Simulation summary

Calculations on a substitutional Cr impurity at the Ta site in A15 SnTa3 (on 1 of 24 sublattice sites) with MS-PBEl (remark: doubtful: it includes the strain energy of another functional's geometry) yield a substitution energy E_sub of 0.73 eV.
With r²SCAN, we obtain for a substitutional Cd impurity at the Zn site in ZnIr2Fe (space group P4/mmm) (on 1 of 8 sublattice sites) (remark: doubtful: it includes the strain energy of another functional's geometry) a substitution energy E_sub of 1.12 eV.